Calculated properties

[hybrid DFT (HSE06)] ferroelectric orthorhombic hafnium(IV) oxide: calculated bandgap energy = 5.9 eV; vs observed: HfO2 (monoclinic, P21/c): band gap 5.7 eV
[DFT (LDA)] HfFeSe in F-43m, -1.2% uniaxial strain along [111] (remark: doubtful: it includes the strain energy of another functional's geometry): strain energy = -0.421 meV per atom
[SevenNet-l3i5 (machine-learned potential)] Zn2ZrGeO6 in R3: Hill-averaged shear modulus G_H = 75.57 GPa, Young's modulus (Voigt–Reuss–Hill average) = 198.6 GPa, C11 = 314.9 GPa, C12 = 151.9 GPa, C13 = 116.6 GPa, C33 = 229.7 GPa
[DFT (PBEsol)] W3MoO12 in I4mm, -2.4% uniaxial strain along [110], other dimensions held (remark: doubtful): directionally averaged hole effective mass (harmonic mean) = 1.600 m0
[DFT (PBE)] CrN in P-6m2, on the lattice of MoN: magnetization M = 0.4 μ_B/atom
[DFT (PBEsol)] tetragonal Cs2SrSnCl6 in P4/mmm: volume = 35 Å3/atom
[DFT (LDA)] monoclinic PtCu4Al5 in C2/m: density of states within about 0.2 eV of the Fermi energy = 0.236 states/eV per atom
[DFT (LDA)] orthorhombic SrPbZr2O6 in Pmm2: calculated bandgap energy = 3.4 eV